DFT results

We ran r2SCAN on La3Ag2Sn4 (C2/m) and found that its electrons per atom (filled shells, Sn 5s) is 1.4, its band centre from the Fermi level (filled shells, Sn 5s) is -7.66 eV, its electrons per atom (filled shells, Sn 5p) is 3.0 and its band centre from the Fermi level (filled shells, Sn 5p) is -2.38 eV.
When monoclinic C16H14O5 (No. 4) is calculated with r2SCAN+rVV10, the formation energy is -0.29 eV per atom.
When monoclinic Cu2RhSe4 (No. 10) is calculated with r2SCAN, the nearest neighbours (Cu–Se) is 2.37 Å and the nearest neighbours (Rh–Se) is 2.45 Å.
When monoclinic Y6SiTe3S2 (No. 12) is calculated with r2SCAN+rVV10, the elastic constant (C44) is 62.8 GPa, the elastic constant (C55) is 63.0 GPa, the elastic constant (C66) is 49.0 GPa, the elastic constant (C15) is -23.4 GPa, the elastic constant (C25) is 22.9 GPa and the elastic constant (C35) is -0.1 GPa.